{"formula": "RhNaCs2H6", "sg": "P-3m1, #164", "xc": "r²SCAN", "effective mass of electrons [m_0]": 0.94}
{"formula": "PdSrP2O7", "sg": "Imma, #74", "xc": "r²SCAN", "effective mass of electrons [m_0]": 5.50}
{"formula": "double perovskite NbCoSr2O6", "sg": "Fm-3m, #225", "xc": "r2SCAN+U", "effective mass of electrons [m_0]": 0.61}
{"formula": "IrCoKSe3", "sg": "P21/m, #11", "xc": "r²SCAN", "effective mass of electrons [m_0]": 7.90}
{"formula": "UCaNaCl6", "sg": "P-31c, #163", "xc": "r2SCAN+U", "effective mass of electrons [m_0]": 3.60}
{"formula": "NbK3S4", "sg": "Pnma, #62", "xc": "r2SCAN+rVV10", "effective mass of electrons [m_0]": 2.50}
{"formula": "LaBa2NaS4", "sg": "P2/m, #10", "xc": "r2SCAN+rVV10", "effective mass of electrons [m_0]": 0.51}
{"formula": "Th4Cm3O14", "sg": "C2/m, #12", "xc": "r²SCAN", "effective mass of electrons [m_0]": 8.40}
{"formula": "YAs3S6", "sg": "P21/m", "xc": "r2SCAN+rVV10", "effective mass of electrons [m_0]": 0.46}
{"formula": "MoO3", "sg": "Pnma", "xc": "r²SCAN", "effective mass of electrons [m_0]": 0.63}
{"formula": "C22H18CoN2O10", "sg": "P-1", "xc": "r2SCAN+rVV10", "effective mass of electrons [m_0]": 4.40}
{"formula": "Pb3Cu3P4O16", "sg": "C2/c, #15", "xc": "r²SCAN", "effective mass of electrons [m_0]": 31.00}
{"formula": "Co3Ta4Se12", "sg": "P-1", "xc": "r2SCAN+rVV10", "effective mass of electrons [m_0]": 0.46}
{"formula": "C14H34N4O4", "sg": "P-1", "xc": "r2SCAN+rVV10", "effective mass of electrons [m_0]": 2.70}
{"formula": "VH2Cl6", "sg": "C2, #5", "xc": "r2SCAN+U+rVV10", "effective mass of electrons [m_0]": 14.00}
{"formula": "Cr2DyNdO8", "sg": "F222, #22", "xc": "r2SCAN+U", "effective mass of electrons [m_0]": 4.20}
{"formula": "OsSbS", "sg": "P21/c", "xc": "r²SCAN", "effective mass of electrons [m_0]": 1.40}
{"formula": "MgIn2S4", "sg": "P-1", "xc": "r2SCAN+rVV10", "effective mass of electrons [m_0]": 0.24}
{"formula": "MgP4O6Cl10", "sg": "P-1, #2", "xc": "r2SCAN+rVV10", "effective mass of electrons [m_0]": 15.00}
{"formula": "C12H10Dy2O16", "sg": "P-1, #2", "xc": "r2SCAN+rVV10", "effective mass of electrons [m_0]": 6.50}
{"formula": "IrCdRbCl6", "sg": "P312, #149", "xc": "r2SCAN+rVV10", "effective mass of electrons [m_0]": 5.50}
{"formula": "PbCdSe2O8", "sg": "R-3, #148", "xc": "r²SCAN", "effective mass of electrons [m_0]": 0.64}
{"formula": "Ba2Sr3CaMg2Si4O16", "sg": "Pm", "xc": "r²SCAN", "effective mass of electrons [m_0]": 0.44}
{"formula": "Ba3As2S8", "sg": "P-3m1, #164", "xc": "r2SCAN+rVV10", "effective mass of electrons [m_0]": 0.41}